{"formula": "Bi2MgSrBa", "sg": "Cmc21", "xc": "r2SCAN+rVV10 and r2SCAN", "elastic constant (C44) [GPa]": 14.5, "elastic constant (C55) [GPa]": 25.5, "elastic constant (C66) [GPa]": 32.5}
{"formula": "AgAlGeSe4", "sg": "I-4", "xc": "r2SCAN+rVV10 and r2SCAN", "elastic constant (C11) [GPa]": 54.4, "elastic constant (C12) [GPa]": 19.8, "elastic constant (C13) [GPa]": 35.0, "elastic constant (C33) [GPa]": 51.8, "elastic constant (C44) [GPa]": 25.2, "elastic constant (C66) [GPa]": 18.8}
{"formula": "NaSi2O4(OH)·H2O", "sg": "Fdd2", "xc": "r2SCAN", "elastic constant (C11) [GPa]": 61.5, "elastic constant (C12) [GPa]": 51.8, "elastic constant (C13) [GPa]": 19.4, "elastic constant (C22) [GPa]": 118, "elastic constant (C23) [GPa]": 30.4, "elastic constant (C33) [GPa]": 80.4}
{"formula": "BaCu2Te2O6Cl2", "sg": "P21", "xc": "r2SCAN and HSE06", "elastic constant (C11) [GPa]": 93.2, "elastic constant (C12) [GPa]": 23.5, "elastic constant (C13) [GPa]": 26.0, "elastic constant (C22) [GPa]": 52.9, "elastic constant (C23) [GPa]": 41.7, "elastic constant (C33) [GPa]": 85.0}
{"formula": "BeSiAsP", "sg": "Cc", "xc": "r2SCAN", "elastic constant (C11) [GPa]": 192, "elastic constant (C12) [GPa]": 24.4, "elastic constant (C13) [GPa]": 57.2, "elastic constant (C22) [GPa]": 192, "elastic constant (C23) [GPa]": 57.3, "elastic constant (C33) [GPa]": 164}
{"formula": "BeZn2MgO4", "sg": "I-42m", "xc": "r2SCAN", "elastic constant (C11) [GPa]": 212, "elastic constant (C12) [GPa]": 131, "elastic constant (C13) [GPa]": 138, "elastic constant (C33) [GPa]": 191, "elastic constant (C44) [GPa]": 96.3, "elastic constant (C66) [GPa]": 83.5}
{"formula": "Mg4B6O12Se", "sg": "I-43m", "xc": "r2SCAN", "elastic constant (C11) [GPa]": 262, "elastic constant (C12) [GPa]": 131, "elastic constant (C44) [GPa]": 85.7}
{"formula": "Ag2O3", "sg": "Fdd2", "xc": "r2SCAN", "elastic constant (C44) [GPa]": 53.8, "elastic constant (C55) [GPa]": 25.6, "elastic constant (C66) [GPa]": 58.0}